Simulation summary

formula & symmetry & case & functional & remark & result \\
\hline
low quartz (SiO$_2$) & - & defect pair of the copper interstitial and a carbon-on-silicon substitution (Cu$_{i}$–C$_{Si}$), charge 0, C1 symmetry, local vibrational mode: the 3rd highest of 3, in a phonon gap & HSE06 at r²SCAN's lattice & its lab check passed, but had no case like this & harm. freq. 964 cm⁻¹ \\
HfZrO4 & Pc & Sr on Hf's site next to Ta on Hf's site, polar orthorhombic phase, Hf and Zr in alternate (001) planes, charge 0, spin 1/2, about C1 symmetry, nucleus: Sr with 8 O at 2.32 to 3.05 Å, part of the defect, 2.33 Å from the atom with the most spin & r²SCAN on HSE06 geometries & this charge is never the stable one & ∫(ρ↑ − ρ↓) dV over the atom's Voronoi cell 0.021 electrons \\
Al$_2$O$_3$(1$\bar{1}$02) (α phase, clean surface) & - & ordered monolayer of the phosphonic acid C18H39O3P (R-PO(OH)2 → RPO3H* + H*, R = octadecyl, H* on a surface anion) & optB88-vdW on rev-vdW-DF2 geometries & this kind of calculation missed its lab check; at one density or more, protons moved, so the layer isn't quite the equation's product & preferred areal density based on per-molecule energy (2.74 versus 4.11) 4.11 molecules/nm² \\
amorphous In-Zn mixed oxide with a molar In-to-Zn ratio of 1:2 & - & In atom (bonded to 6 O at 2.10 to 2.51 Å), defect-free, melt-quenched sample 6 & r²SCAN & such values missed their lab check, which had only other elements; a learned potential made the glass; the sign means little, as η is near 1 & C_Q (e²qQ/h) of ¹¹⁵In -236 MHz; quadrupolar asymmetry 0.97 \\
reaction Hf(N(CH3)2)(Cp)* → Hf(Cp)* + N(CH3)2* on Hf/N-terminated HfN(100) & - & - & rev-vdW-DF2 & this method missed its lab check & activation energy (E$_a$) relative to the adsorbed reactant state 1.66 eV \\
monoclinic (P21/c) ZrO2 with Ce on 6.25% of the cation sites & - & clamped to the polar phase's (001) plane at +2% biaxial strain, in its own lowest orientation, one quasi-random Zr30Ce2O64 cell & GGA-PBEsol & not checked against measurements & relative energy with respect to the ferroelectric Pca2_1 film -70.5 meV per formula unit \\
amorphous Ga-Zn mixed oxide with a molar Ga-to-Zn ratio of 5:1 & - & Ga atom (bonded to 4 O; 2.72 Å from the defect) at interstitial H (charge -1; as H on metal; nearest metals Ga at 1.5 Å, Ga at 2.7 Å, Ga at 2.8 Å, Ga at 3.2 Å and Zn at 3.4 Å) & LAK on r²SCAN geometries & such values missed their lab check; a learned potential made the glass; usually not the lowest form at this charge & ⁷¹Ga quadrupolar coupling constant C_Q -23.5 MHz \\
diffusion of the pair of substitutional Ti and a vacancy on Si sites along the (211) twin boundary in C11b WSi2 & - & - & RPBE & not checked against measurements & segregation energy of the defect from the WSi$_2$ lattice interior (negative = trapped at the boundary) -1.70 eV \\
antipolar orthorhombic (Pbca) HfO$_2$ doped with 12.5 cat.% Ce & - & polar-phase (001) in-plane lattice, ε$_∥$ = +2%, this phase in its lowest-energy epitaxial orientation, single quasirandom Hf$_{28}$Ce$_4$O$_{64}$ supercell & LDA & not checked against measurements & relative energy with respect to the ferroelectric Pca2_1 film -16.3 meV per formula unit \\
NH$_3$-assisted hydrolysis of the Ge–Ge bond in the germanium cluster model GeH(OH)$_2$-GeH$_3$ in aqueous solution & - & microsolvated by 3 extra waters, 1 mol/L etchant, associative route & PBE0-D3(BJ)/SMD//B3LYP-D4 & this method missed its lab check; the change with temperature is unreliable; ωB97M-V's barriers for Ge and SiGe are far above those from measured etch rates & log10 of the per-bond transition state theory rate in s⁻¹ at 80 °C in 1 M etchant -3.4 \\
Pd vacancy on the Si-terminated (011) surface of MnP-type PdSi & - & ideal bulk truncation, energetically most favorable termination & RPBE + transition-state theory with r²SCAN vibrations & the same calculation in r2SCAN missed its lab check on pure metals' adatoms; its lowest form is Si vacancy plus Si on Pd's site; a lower path may exist; this ideal face wouldn't be stable in equilibrium & base-10 logarithm of the defect diffusion coefficient (cm²/s) parallel to [100] at 300 °C -9.6; log10(δD_s / cm³ s⁻¹) at 100 °C along [100], stoichiometric crystal -25.2; log10(δD_s / cm³ s⁻¹) at 300 °C along [100], stoichiometric crystal -19.5; log10(δD_s / cm³ s⁻¹) at 400 °C along [100], stoichiometric crystal -17.9 \\
alpha-Ti & P6$_3$/mmc & He$_{i}$ diffusion, path: the lowest for long-range travel & GGA-PBEsol & a rival form or path lies close; it may have changed its form; this method missed its lab check & activation energy for migration under +2% biaxial strain in the (001) plane 0.280 eV \\
aqueous-phase TS2 for Ti-O bond dissociation of the Ti silicate cluster Ti(OSiH$_3$)$_2$(OH)-OSiH$_3$ by HF & - & 3 further explicit waters, etchant at 1 mol/L, a path on which the metal first binds the new group; at this point: H transfer & ωB97M-V/SMD//B3LYP-D4 & - & Ti(central)–O(leaving) Wiberg index 0.42; IAO-derived charge of the titanium center 1.56 e; partial charge on the leaving oxygen from intrinsic atomic orbital analysis -0.92 e \\
($\bar{1}$11) facet of monoclinic HfO$_2$ hydroxylated to 2.3 terminal and 2.3 bridging OH sites per nm² & - & band of the Hf-O stretch of O bonded to three Hf and Si (mixed with the skeletal bend at Si bonded to two Cl, two O and Si; one mode per cell) at the reacting site after the step O-H* + Si2Cl6 → O-Si(SiCl3)Cl2* + HCl (SiCl3 = trichlorosilyl), cell area 1.3 nm² & r²SCAN+rVV10 & the product may have lower forms; less sure, as it couples to atoms that were held & band composition (share of the assigned motion) 41 % \\
tetragonal SrTiO$_3$ & I4/mcm & osmium-on-titanium substitution (OsTi), total magnetic moment 1 μB for q = +3 and 2 μB for q = +2 & HSE & the carrier changes its orbital on the way; depends on the cell's size; may include a distortion of the host itself; such barriers missed their lab check, and real ones can be far lower & Marcus activation energy for electron capture by the defect in charge state +3 0.63 eV; Marcus activation energy for hole capture by the defect in charge state +2 0.01 eV \\
self-standing graphene sheet & - & one impact of a neutral 25 eV F atom, incidence: normal, impact parameters: 1.10 Å and 1.11 Å (two first-layer C atoms), slab temperature: 0 K, depth origin: topmost host atom, positive downward & r²SCAN molecular dynamics & one trajectory, not a mean & kinetic energy (KE) of the bombarding particle after 35.2 fs 3.21 eV; kinetic energy (KE) of the bombarding particle after 46.2 fs 2.70 eV; kinetic energy (KE) of the bombarding particle after 68.6 fs 4.95 eV; kinetic energy (KE) of the bombarding particle after 77.2 fs 5.08 eV; kinetic energy (KE) of the bombarding particle after 85.9 fs 4.86 eV; kinetic energy (KE) of the bombarding particle after 104.3 fs 4.52 eV \\